Computed values

| formula | symmetry | case | theory | remark | result | measured |
|---|---|---|---|---|---|---|
| N3Sc2Zr | P-3m1, trigonal | (10-12) surface plane | r2SCAN meta-GGA | - | electron work function 2.14 eV | - |
| Sc5TaC4 | C2/m | - | r2SCAN meta-GGA | - | atomic volume 14.8 Å³/atom | - |
| Ba2SnTe3 | Pnma, orthorhombic | - | r²SCAN+rVV10 | - | crystal density 5.47 g/cc; energy above the lowest-energy combination of other phases 115 meV/atom; cohesive energy 3.96 eV per atom | - |
| FGaO | P41212, tetragonal | (101) surface plane | r2SCAN meta-GGA | - | specific surface energy 0.91 J m⁻² | - |
| G-La2O7Si2 | - | - | r²SCAN+rVV10 | - | crystal density 4.76 g/cc; energy above the lowest-energy combination of other phases 16 meV/atom; cohesive energy 6.98 eV per atom | density 4.85 g/cm³ (monoclinic) |
| Ba7MnO48Ru16 | P31m, trigonal | - | r2SCAN meta-GGA | - | formation energy from the elements -1.60 eV per atom | - |
| Cr7Mg16N24S | Pm, monoclinic | - | HSE06 hybrid DFT | - | atomic volume 11.6 Å³/atom | - |
| GaHf2N | P63/mmc, hexagonal | - | r2SCAN meta-GGA | - | lowest antisite pair formation energy 4.00 eV | - |
| Hg2In2Na | I4/mmm, tetragonal | - | r²SCAN+rVV10 | with most of the surface rearranged | elongation of the equilibrium crystal shape 1 | - |
| ordered ZnSn0.5Si0.5N2 | Pmn21, orthorhombic | - | r²SCAN+rVV10 | - | net magnetic moment μ 0.00 μB per atom | - |
| C8MnN32Si15 | P1, triclinic | - | r2SCAN meta-GGA | - | atomic volume 13.0 Å³/atom | - |
| H5Li2Ni2 | P4/mmm, tetragonal | - | r2SCAN meta-GGA | - | atomic volume 6.8 Å³/atom | - |
| B4Co4Mg | P42/nmc, tetragonal | (001) surface plane | r2SCAN meta-GGA | - | E_ad of O using r²SCAN -0.931 eV | - |
| IrLaNSi | P4/nmm, tetragonal | neutral V_N | r2SCAN meta-GGA | - | vacancy-induced change in total magnetic moment 0.00 μB | - |
| CCaMn | P42/nnm, tetragonal | (100) surface plane | RPBE | - | adsorption energy of intact N2 (RPBE) -1.75 eV | - |
| ordered BaHf0.5Ti0.5O3 | Fm-3m, cubic | - | HSE06 hybrid DFT | - | formation energy from the elements -3.34 eV per atom | - |